Simulation summary

Co₁ on 1.5% biaxially strained (tensile) graphene
functional: r2SCAN+rVV10
remark: functionals disagree on its spin
nearest-neighbour distance to C at the saddle point for the most facile hop: 2.07 Å
height above the topmost atom of the clean surface at the saddle point of the lowest-barrier hop: 1.98 Å
QTAIM (Bader) charge at the saddle point of the lowest-barrier hop: 0.27 e
magnitude of the adatom's Hirshfeld magnetic moment (spin only) at the easiest hop's transition state: 2.83 Bohr magnetons

a single W adatom on Cu(100) with a quarter monolayer of C
functional: r2SCAN+rVV10
remark: functionals disagree on its spin; the added element's arrangement is assumed
nearest-neighbour distance to C at the saddle point for the most facile hop: 1.84 Å
height above the topmost atom of the clean surface at the saddle point of the lowest-barrier hop: 1.52 Å
QTAIM (Bader) charge at the saddle point of the lowest-barrier hop: 0.69 e
magnitude of the adatom's Hirshfeld magnetic moment (spin only) at the easiest hop's transition state: 2.03 Bohr magnetons